First-principles data

- (11-20) ordered TiSi0.5Ge0.5 surface (P-6m2, #187), 7.0 Å film: PBEsol mean nearest-neighbor separation 2.444 angstrom, geometric slab thickness excluding atomic radii 5.272 angstrom, closest atom–atom distance 2.390 angstrom
- YSc2AlN4 (P2/m, #10), Ga_Al defect, 1 in 4: LDA lattice constant a 5.474 angstrom, unit-cell parameter b 3.162 angstrom, lattice constant c 5.522 angstrom, average nearest-neighbor distance at the 6-coordinate dopant site 2.252 angstrom, atomic volume change ΔΩ/Ω0 0.588 %